First-principles data

We ran r²SCAN on Zr5S8 in C2/m and found that its elastic tensor component C46 is -5.9 GPa.
We ran r2SCAN+rVV10 on trigonal BiMg2SrSb in P3m1, #156 and found that its elastic tensor component C11 is 79.8 GPa, its elastic tensor component C12 is 24.7 GPa, its elastic tensor component C13 is 21.3 GPa, its elastic tensor component C33 is 70.7 GPa, its elastic tensor component C44 is 30.0 GPa and its elastic tensor component C14 is 5.8 GPa.
When triclinic C8H9N3O2S2 in P-1, #2 is calculated with r2SCAN+rVV10, the elastic tensor component C45 is 1.4 GPa, the elastic tensor component C46 is 3.5 GPa and the elastic tensor component C56 is 1.9 GPa.
When triclinic SbSeS5 in P1, #1 is calculated with r2SCAN+rVV10, the elastic tensor component C11 is 17.0 GPa, the elastic tensor component C12 is 4.5 GPa, the elastic tensor component C13 is 5.5 GPa, the elastic tensor component C22 is 19.0 GPa, the elastic tensor component C23 is 6.0 GPa and the elastic tensor component C33 is 19.2 GPa.
When orthorhombic WTi in Pmmn, #59 is calculated with r²SCAN, the elastic tensor component C44 is 84.4 GPa, the elastic tensor component C55 is 65.1 GPa and the elastic tensor component C66 is 55.3 GPa.
We ran r2SCAN+rVV10 on monoclinic MoNb2Se6 in C2/m, #12 and found that its elastic tensor component C11 is 53.3 GPa, its elastic tensor component C12 is 15.8 GPa, its elastic tensor component C13 is 43.5 GPa, its elastic tensor component C22 is 136 GPa, its elastic tensor component C23 is 19.5 GPa and its elastic tensor component C33 is 72.5 GPa.
We ran r2SCAN+U on rhombohedral MnZnBi2O6 in R3, #146 and found that its elastic tensor component C11 is 220 GPa, its elastic tensor component C12 is 130 GPa, its elastic tensor component C13 is 56.6 GPa, its elastic tensor component C33 is 158 GPa, its elastic tensor component C44 is 33.4 GPa and its elastic tensor component C14 is 22.8 GPa.
We ran r2SCAN+rVV10 on In2Sn2Se5 in C2/m and found that its elastic tensor component C46 is -1.3 GPa.
When tetragonal Zn4Pd2Ir in I4/mmm, #139 is calculated with r²SCAN, the elastic tensor component C11 is 221 GPa, the elastic tensor component C12 is 112 GPa, the elastic tensor component C13 is 133 GPa, the elastic tensor component C33 is 183 GPa, the elastic tensor component C44 is 89.3 GPa and the elastic tensor component C66 is 72.0 GPa.
When K3NS2O6·H2O in P-1 is calculated with r²SCAN, the elastic tensor component C11 is 60.5 GPa, the elastic tensor component C12 is 16.3 GPa, the elastic tensor component C13 is 18.6 GPa, the elastic tensor component C22 is 48.4 GPa, the elastic tensor component C23 is 22.1 GPa and the elastic tensor component C33 is 37.7 GPa.
When tetragonal Zn4PdRh3 in I4/mmm, #139 is calculated with r²SCAN, the elastic tensor component C11 is 311 GPa, the elastic tensor component C12 is 97.1 GPa, the elastic tensor component C13 is 154 GPa, the elastic tensor component C33 is 255 GPa, the elastic tensor component C44 is 106 GPa and the elastic tensor component C66 is 48.8 GPa.
When Zn2(O2)(SeO4)2 in P21/c is calculated with r²SCAN, the elastic tensor component C44 is 11.6 GPa, the elastic tensor component C55 is 9.5 GPa, the elastic tensor component C66 is 12.1 GPa, the elastic tensor component C15 is 0.3 GPa, the elastic tensor component C25 is -0.1 GPa and the elastic tensor component C35 is 9.1 GPa.